DFT results

According to B3LYP-D4/C-PCM, the third intermediate in the aqueous cleavage of the Si-N bond of Si(NH2)3-N(CH3)SiH3 (a cluster model of SiCN) by water (helped by H3PO4) (3 further explicit waters, etchant at 1 mol/L, associative path; at this point: adduct) has a Si-N distance (bond to the leaving group) of 1.719 Å, a Si-O distance (new bond) of 1.635 Å and an angle between the new bond and the bond to the leaving group of 123 degrees.
According to ωB97X-D3(BJ), the product complex of the gas-phase silylation Mo((CH3)3CN)2(N(CH3)2)2 + Si2H6 → Mo((CH3)3CN)2(N(CH3)2)(SiH3) + SiH3N(CH3)2 (singlet) has a Si-N distance (bond that the reaction forms) of 1.87 Å and a Si-N Mayer bond order (bond that the reaction forms) of 0.73.
According to B3LYP-D4/C-PCM, the third intermediate in the aqueous cleavage of the Si-N bond of SiF3-N(SiH3)2 (a cluster model of silicon nitride) by H2F3⁻ (3 further explicit waters, etchant at 1 mol/L, associative path; at this point: adduct) has a Si-N distance (bond to the leaving group) of 1.999 Å.
At the B3LYP-D4/C-PCM level, the third TS of HF-promoted hydrolytic Si–N bond scission in aqueous Si(NH₂)₂(OH)-NHSiH₃ (a molecular model of silicon nitride) (3 further explicit waters, etchant at 1 mol/L, associative path; at this point: 2 H transfers) shows a Si-N distance (bond to the leaving group) of 1.824 Å and a magnitude of the imaginary frequency of 916 cm-1.
According to B3LYP-D4/C-PCM, TS1 for H₂SO₄-assisted Si–N hydrolysis of Si(NHSiH₃)₂(OH)-NHSiH₃ (Si3N4 cluster model) in water (3 further explicit waters, etchant at 1 mol/L, its parts already together, associative path; at this point: Si-O forms) has a Si-N distance (bond to the leaving group) of 1.873 Å, a magnitude of the imaginary frequency of 48 cm-1, a Si-O distance (forming bond) of 2.598 Å and an angle between the forming bond and the bond to the leaving group of 176 degrees.
At the B3LYP-D4/C-PCM level, the first intermediate in the aqueous cleavage of the Si-N bond of SiF3-NHSiH3 (a cluster model of silicon nitride) by F⁻ with NH4⁺ (3 further explicit waters, etchant at 1 mol/L, its parts already together, associative path; at this point: adduct) shows a Si-N distance (bond to the leaving group) of 1.723 Å.
According to B3LYP-D4/C-PCM, the fourth intermediate in the aqueous cleavage of the Si-N bond of Si(NH2)2F-NHSiH3 (a cluster model of silicon nitride) by HF2⁻ (4 further explicit waters, etchant at 1 mol/L, associative path; at this point: adduct) has a Si-N distance (bond to the leaving group) of 1.968 Å.
At the ωB97X-D3(BJ) level, the gas-phase reaction Si(CH3)2(N(CH3)2)2 + Si(OH)(OSiH3)3 → Si(CH3)2(N(CH3)2)(OSi(OSiH3)3) + HN(CH3)2 (second reactant: a molecular model of a lone silanol; surface modeled: silica) shows a Si-N distance (reacting bond in the first reactant) of 1.73 Å, a Si-N Mayer bond order (reacting bond in the first reactant) of 1.09, a Hirshfeld charge on the Si in the first reactant of 0.43 e, a H-O distance (reacting bond in the second reactant) of 0.96 Å and a H-O Mayer bond order (reacting bond in the second reactant) of 0.93.
According to B3LYP-D4/C-PCM, the second transition state in the aqueous cleavage of the Si-N bond of Si(SiH3)2(NH2)-NHSiH3 (a cluster model of silicon-rich nitride) by acid hydrolysis with H3O⁺ (3 further explicit waters, etchant at 1 mol/L, associative path; at this point: 2 H transfers) has a Si-N distance (bond to the leaving group) of 1.808 Å and a magnitude of the imaginary frequency of 602 cm-1.
According to B3LYP-D4/C-PCM, TS1 of Si-N scission by HCl(aq) (silicon nitride modeled as the cluster SiF₃-NHSiH₃) (3 further explicit waters, etchant at 1 mol/L, its parts already together, associative path; at this point: Si-O forms) has a Si-N distance (bond to the leaving group) of 1.682 Å, a magnitude of the imaginary frequency of 119 cm-1, a Si-O distance (forming bond) of 2.314 Å and an angle between the forming bond and the bond to the leaving group of 85 degrees.
At the B3LYP-D4/C-PCM level, the intermediate in the aqueous cleavage of the Si-N bond of Si(OH)3-NH2 (a cluster model of silicon nitride) by F⁻ with NH4⁺ (3 further explicit waters, etchant at 1 mol/L, its parts already together, associative path; at this point: adduct) shows a Si-N distance (bond to the leaving group) of 1.963 Å, a Si-F distance (new bond) of 1.706 Å and an angle between the new bond and the bond to the leaving group of 178 degrees.
According to B3LYP-D4/C-PCM, the first transition state in the aqueous cleavage of the Si-N bond of SiH(OH)2-NHSiH3 (a cluster model of silicon nitride) by F⁻ (3 further explicit waters, etchant at 1 mol/L, associative path; at this point: Si-F forms) has a Si-N distance (bond to the leaving group) of 1.714 Å, a magnitude of the imaginary frequency of 42 cm-1, a Si-F distance (forming bond) of 2.412 Å and an angle between the forming bond and the bond to the leaving group of 78 degrees.
According to B3LYP-D4/C-PCM, the fourth intermediate in the aqueous cleavage of the Si-N bond of Si(NH2)3-N(SiH3)2 (a cluster model of silicon nitride) by water (helped by HF) (3 further explicit waters, etchant at 1 mol/L, associative path; at this point: adduct) has a Si-N distance (bond to the leaving group) of 1.831 Å.
At the B3LYP-D4/C-PCM level, the second intermediate in the aqueous cleavage of the Si-N bond of Si(NH2)(OH)2-N(SiH3)2 (a cluster model of silicon nitride) by HF (3 further explicit waters, etchant at 1 mol/L, associative path; at this point: adduct) shows a Si-N distance (bond to the leaving group) of 1.983 Å, a Si-F distance (new bond) of 1.646 Å and an angle between the new bond and the bond to the leaving group of 86 degrees.
At the B3LYP-D4/C-PCM level, the second transition state in the aqueous cleavage of the Si-N bond of SiF3-N(SiH3)2 (a cluster model of silicon nitride) by two HF (3 further explicit waters, etchant at 1 mol/L, its parts already together, associative path; at this point: H transfer) shows a Si-N distance (bond to the leaving group) of 1.806 Å and a magnitude of the imaginary frequency of 528 cm-1.
According to B3LYP-D4/C-PCM, the third intermediate in the aqueous cleavage of the Si-N bond of Si(NH2)2(OH)-NHSiH3 (a cluster model of silicon nitride) by H2F3⁻ (3 further explicit waters, etchant at 1 mol/L, associative path; at this point: adduct) has a Si-N distance (bond to the leaving group) of 1.786 Å.